Calculated properties

Calculations on Sc4Ta4SiC6 (P2/m, monoclinic) with r2SCAN meta-GGA yield an atomic volume of 13.8 Å3/atom. Calculations on TaIr2Ga2 (I4/mmm, tetragonal) with r2SCAN meta-GGA yield a calculated density of 15.52 g/cm3, an energy above the lowest-energy combination of other phases of 193 meV per atom, a cohesive energy per atom of 5.98 eV/atom and a DOS at EF of 0.43 per eV per atom.